ZrHfLaNaO₆ [I4̄] by MACE-MPA-0+D3(BJ) (machine-learned potential) (remark: doubtful: the cell and its end members may not have kept one structure) => mixing energy relative to NaLaHf₂O₆ and NaLaZr₂O₆ in the I4̄2m structure 0.372 meV/atom